| Formula | Symmetry | Case | Method | Remark | Result |
|---|---|---|---|---|---|
| Rb2PdBr4Cl2(101) surface | I4/mmm | d_slab = 17.6 Å | TASK | - | CBM depth below vacuum 5.26 eV |
| tantalum niobium vanadium nitride TaNbVN3 | P3m1 | - | revTPSS | doubtful: it includes the strain energy of another functional's geometry | enthalpy of formation -1.18 eV per atom |
| 4H-NbSe2 | - | Zr atom occupying a Nb lattice site (site 3 of 3), 1 of 12 replaced | r²SCAN | - | N(E) within ~0.4 eV of E_F 0.697 states/eV per atom |
| Mo3PtSe2S2Te4 | Cm | - | r²SCAN | - | calculated E_g 0.00 eV |
| rubidium lithium selenide RbLiSe | P4/nmm | (100)-oriented surface, d_slab = 20.5 Å | SCAN | - | ionization potential 4.12 eV |
| Y6GaSn2 | P-62m | (10-10) surface, 21.3 Å film | r²SCAN+SOC | - | WF 2.95 eV |
| intermetallic Pd3ZnIn2(101) surface | P4/mmm | d_slab = 12.0 Å | r²SCAN+SOC | doubtful: it includes the strain energy of another functional's geometry | E_surf 1.31 J/m2 |
| Ag2FeSnSeS3 | Pmn21 | - | r²SCAN | not the ground state | largest on-site spin moment 3.329 μB |
| intermetallic Co2Ag2Cu(11-20) surface | R3m | d_slab = 5.3 Å | r²SCAN | - | N(E) within ~0.2 eV of E_F 0.476 states/eV per atom; largest on-site spin moment 2.098 μB |
| intermetallic HfZr2(11-20) surface | P6/mmm | d_slab = 9.9 Å | BLYP | - | N(E) within ~0.2 eV of E_F 1.386 states/eV per atom |
| ordered CrGaSe2.5S0.5 | Cm | - | vdW-DF2 | - | reciprocal of the direction-averaged inverse hole effective mass 0.601 m_0; largest on-site spin moment 2.967 μB; mixing enthalpy with respect to Cmc21 CrGaSe3 and Cmc21 CrGaS3 5.523 meV per atom |
| intermetallic AgCu3 | P4/mmm | - | r²SCAN | - | N(E) within ~0.2 eV of E_F 0.289 states/eV per atom |
| intermetallic Nb5Cu(110) surface | P4/mmm | d_slab = 9.3 Å | r²SCAN+SOC | - | N(E) within ~0.2 eV of E_F 1.005 states/eV per atom |
| intermetallic MgTi2Nb(110) surface | P4/mmm | d_slab = 7.0 Å | GGA-PBEsol | - | WF 4.28 eV |
| BaI2O6 | C2/c | K atom occupying a Ba lattice site, 1 of 4 replaced | MACE-MPA-0+D3(BJ) (machine-learned potential) | - | substitution energy 4.47 eV |
| Ga3Al3PAs5 | Pm | neutral As vacancy (site 5 of 5), 24-atom cell | HSE | - | calculated widest band gap in the vicinity of the Fermi level 0.372 eV; calculated energy separation between the highest filled and lowest empty states 0.000 eV |